Computed values

Hf3TiAl8 [R3m], Nb substituting for Ti, 1 in 4
functional: optB88-vdW
DOS within ~0.4 eV of EF: 0.429 states/eV per atom

Sr2Bi3 [Pnna]
functional: r²SCAN+rVV10
DOS within ~0.4 eV of EF: 0.280 states/eV per atom

Rh3Zn [I4/mmm], Hg(Zn) defect, 1-in-8 replacement
functional: HSE06
DOS within ~0.4 eV of EF: 0.545 states/eV per atom

In4Ga2N3As3 [P3m1], Mg(In) defect (site 4 of 4), 1-in-16 replacement
functional: HISS
DOS within ~0.4 eV of EF: 0.085 states/eV per atom